Simulation summary

r2SCAN+rVV10 run on PdCuSb2 [P-3m1, no. 164] finished: average volume per atom = 19.8 Å3/atom
r2SCAN+DMFT at 600 K with a fixed double counting run on NbMoMn4AlSn [P4/mmm, no. 123], double counting: fixed, bands: r2scan, kelvin: 600 finished: magnetic-ion PDOS normalized to the total DOS at the poorer DMFT gap edge (0 when the gap is absent or determined by a wide band) = 0.00 %
rev-vdW-DF2 run on (SCl3)(ICl4) [P21/c, no. 14] finished: ρ_calc = 2.72 g/cc
DFT-r2SCAN run on Mn2RhGe [I-4m2, no. 119] finished: highest magnetic moment on any atom = 3.70 μ_B, saturation magnetisation μ_0M_s = 0.00 T, modulus of the electron spin polarization P(E_F) = 0.00 %, energy by which FM order is favored over the best competing order = -217 meV per magnetic atom
DFT-r2SCAN run on Mn6GaSiC2 [Fm-3m], (110) surface finished: specific surface energy = 1.68 J m⁻²
DFT-r2SCAN run on BaMgSbBr [P4/nmm, no. 129] finished: net magnetization = 0.00 Bohr magnetons per atom
DFT-r2SCAN run on Bi3ZrIr4O14(10-11) slab [R-3m, no. 166] finished: specific surface energy = 1.17 J m⁻²
r2SCAN, from the elastic constants run on BeB9O13(OH)3 [P1, no. 1] finished: longitudinal sound velocity v_l (polycrystalline average) = 10.61 km/s, transverse elastic wave velocity v_t of the polycrystalline material = 6.84 km/s, θ_D from the elastic constants C_ij = 1161 K
r2SCAN+U run on Cr4NbW2O14 [P42nm, no. 102] finished: calculated band gap = 1.28 eV
r2SCAN+DMFT at 600 K with a fixed double counting run on MnTi2N2 [P4/nmm, no. 129], double counting: fixed, bands: r2scan, kelvin: 600 finished: magnetic-ion PDOS normalized to the total DOS at the poorer DMFT gap edge (0 when the gap is absent or determined by a wide band) = 0.00 %
DFT-r2SCAN run on Sc7Ta2Al7 [Fmm2, no. 42] finished: enthalpy of formation = -0.40 eV/atom
DFT-r2SCAN run on Li3NbO3 [Pmn21] finished: average volume per atom = 9.1 Å3/atom
DFT-r2SCAN run on Ta3N2 [Cm, no. 8] finished: calculated band gap = 0.00 eV
DFT-HSE06 run on vanadyl molybdate (VMoO5) [Pmn21, no. 31] finished: calculated band gap = 1.58 eV; vs experiment: VMoO5 (P4/n): optical gap 0.9 eV (direct allowed extrapolation, lower of two edges, photoacoustic spectroscopy)
AFQMC on cohesion (against r2SCAN) run on wurtsalt ZnZrN2 finished: AFQMC correction to the cohesive energy = 0.13 eV/atom
DFT-r2SCAN run on Au3Ga5Al [P3m1, no. 156] finished: ρ_calc = 9.53 g/cc, E_compound − E_competing phases = 8 meV atom⁻¹, E_coh = 3.36 eV/atom, total DOS at the Fermi energy = 0.29 per eV per atom
r2SCAN+U run on Ca2Cu3Mn3Ti2Tc6O24 [P1, no. 1] finished: G = 96 GPa, tensile modulus = 250 GPa
HSE06, with r2SCAN's spin-orbit correction run on Cu10In4Ga5AlS20 [P1, no. 1] finished: calculated band gap E_g in the photovoltaic cell = 1.81 eV
r2SCAN+rVV10 run on CuAlSnF7 [P1] finished: enthalpy of formation = -2.85 eV/atom
DFT-r2SCAN run on Y3MoN5 [C2/m, no. 12] finished: enthalpy of formation = -1.44 eV/atom
DFT-r2SCAN run on TiW3Si2 [Pmn21] finished: enthalpy of formation = -0.28 eV/atom
DFT-r2SCAN run on Mg4HfN4 [R-3m, no. 166] finished: ρ_calc = 5.27 g/cc, E_compound − E_competing phases = 208 meV atom⁻¹, E_coh = 4.65 eV/atom
r2SCAN+rVV10 run on LiAl(CO3)2·10H2O [P-1, no. 2] finished: bulk modulus B_0 = 21 GPa
DFT-r2SCAN run on MnHf2TaN5 [C2/m, no. 12] finished: enthalpy of formation = -1.43 eV/atom
DFT-r2SCAN run on CdTiN2 [I41/amd, no. 141] finished: ρ_calc = 6.82 g/cc, E_compound − E_competing phases = 396 meV atom⁻¹, E_coh = 4.43 eV/atom
r2SCAN+rVV10 run on NiSc2Se5 [P-3m1, no. 164] finished: ρ_calc = 5.04 g/cc, E_compound − E_competing phases = 111 meV atom⁻¹, E_coh = 4.61 eV/atom
DFT-r2SCAN run on Re4OsC [P-3m1, no. 164] finished: ρ_calc = 20.15 g/cc, E_compound − E_competing phases = 29 meV atom⁻¹, E_coh = 7.70 eV/atom, total DOS at the Fermi energy = 0.45 per eV per atom
DFT-r2SCAN run on TiCoRhIn [F-43m] finished: net magnetization = 0.00 Bohr magnetons per atom
DFT-r2SCAN run on YCu2 [Imma], no spin finished: G = 18.5 GPa, tensile modulus = 51.8 GPa
r2SCAN+U run on Mn2Zr5O12 [P-1, no. 2] finished: bulk modulus B_0 = 173 GPa
DFT-r2SCAN run on iron palladium (FePd) [P21/m, no. 11] finished: enthalpy of formation = -0.08 eV/atom
DFT-r2SCAN run on lanthanum dihydride (LaH2) [Pnma, no. 62] finished: enthalpy of formation = -0.58 eV/atom; vs experiment: LaH2 (cubic, Fm-3m): formation enthalpy -201.3 kJ/mol, or -0.6954 eV/atom (298 K)